{"formula": "quartz (SiO2)", "sg": "P3221", "case": "N dopant on an O site next to an interstitial Li atom, charge +1, spin 1/2, about C1 symmetry, nucleus: Si with 3 O at 1.60 to 1.61 Å and 1 N at 1.73 Å, 1.73 Å from the atom with the most spin", "xc": "r2SCAN on HSE06 geometries", "remark": "the isotropic part lacks core polarization", "isotropic ²⁹Si hyperfine coupling a [MHz]": 37.3, "axial ²⁹Si hyperfine coupling b (A∥ = a + 2b) [MHz]": -0.55}
{"formula": "cubic GaSb", "sg": "F-43m", "case": "Ga primary knock-on atom (PKA), bonded to 4 Sb, 144-atom cell at 0 K, kicked along [-1 -0.72 0.65], 11° from pointing at a bonded neighbour, on a line that passes 0.5 Å from the Sb atom 2.6 Å ahead, one trajectory after a recoil of 15.7 eV", "xc": "RPBE on r2SCAN geometries", "remark": "not checked against measurements", "energy stored in the relaxed damage [eV]": 4.85}
{"formula": "elementary step SiHF2* → SiF2* + H* on the Si-terminated (210) surface of HfSi (cell with b < c < a)", "xc": "RPBE//rev-vdW-DF2", "remark": "not checked against measurements", "reaction energy (each species adsorbed separately) [eV]": 0.14}
{"formula": "cubic Si", "sg": "Fd-3m", "case": "Mo interstitial at the 90° Shockley partial dislocation, Burgers vector 1/6⟨112⟩, line along ⟨110⟩, glide plane (111), core structure: glide set, with the single-period reconstruction, one defect per 15.4 Å of line", "xc": "dielectric-dependent r2SCAN hybrid on r2SCAN geometries", "remark": "the same calculation in r2SCAN missed its lab check; the clean core has a lower form, which was corrected for", "binding energy to the dislocation (positive if they attract, charge 0) [eV]": 0.60}